DFT results

Nd2NiAs2 (#115) | DFT (PBE) | V/N: 23.2 A^3/atom